Computed values

We ran PBEsol on a substitutional molybdenum impurity at the tantalum site in M-yttrium tantalate (space group C2/c, No. 15) (25% Mo) and found that its net spin moment of the cell is 1 μB and its largest spin moment on one atom is 0.507 μB. When a substitutional germanium impurity at the aluminum site (site 2 of 4) in Al4 As5 In2 Sb1 (space group P3m1, No. 156) (1 in 16) is calculated with HSE06 (remark: doubtful), the net spin moment of the cell is 0.500 μB and the largest spin moment on one atom is 0.082 μB. When a substitutional oxygen impurity at the nitrogen site (site 1 of 3) in Cr1 Mg2 N4 Sr1 (space group Pmn2$_{1}$, No. 31) (1 in 16) is calculated with r2SCAN, the net spin moment of the cell is 1 μB and the largest spin moment on one atom is 0.837 μB. When Ga substituting for Sn in Sn2TiO4 (space group P42/mbc) (1 in 8) is calculated with r2SCAN, the net spin moment of the cell is 1 μB and the largest spin moment on one atom is 0.144 μB. When a neutral Se interstitial in Cs2MnSe2 (space group Ibam) (30-atom cell) is calculated with PBEsol (remark: not the ground state), the net spin moment of the cell is 30 μB and the largest spin moment on one atom is 4.214 μB. We ran PBEsol on a substitutional copper impurity at the cadmium site (site 4 of 5) in Cd5 Hg1 Se6 (space group Cm, No. 8) (1 in 15) (remark: doubtful) and found that its net spin moment of the cell is 0.234 μB and its largest spin moment on one atom is 0.064 μB. We ran r2SCAN+rVV10 on a substitutional iron impurity at the manganese site in F5 La1 Mn1 (space group C2/c, No. 15) (1 in 4) (remark: not the ground state) and found that its net spin moment of the cell is 19 μB and its largest spin moment on one atom is 4.372 μB. When V substituting for Ge in Cu2GeTe3 (space group Cm) (1 in 5) is calculated with M06-SX, the net spin moment of the cell is 1.97 μB and the largest spin moment on one atom is 2.283 μB. We ran PBEsol on a substitutional lead impurity at the silver site in ordered Ba$_{0.5}$Ca$_{0.5}$AgAs (space group P$\bar{3}$m1, No. 164) (1 in 8) (remark: doubtful) and found that its net spin moment of the cell is 0.332 μB and its largest spin moment on one atom is 0.044 μB. When a neutral indium antisite on the manganese site in Ge1 In2 Mn1 O6 (space group R3, No. 146) (40-atom cell) is calculated with r2SCAN+rVV10 (remark: doubtful: the moment doesn't fit the electron count, so bands are partly filled on this k-mesh), the net spin moment of the cell is 15.01 μB and the largest spin moment on one atom is 4.274 μB. When a neutral scandium antisite on the gallium site in Co2 Ga1 Sc3 (space group P4/mmm, No. 123) (24-atom cell) is calculated with PBEsol (remark: doubtful), the net spin moment of the cell is 2.991 μB. We ran r2SCAN on a neutral phosphorus vacancy in Al5 N1 P4 (space group I$\bar{4}$, No. 82) (30-atom cell) and found that its net spin moment of the cell is 1 μB and its largest spin moment on one atom is 0.062 μB.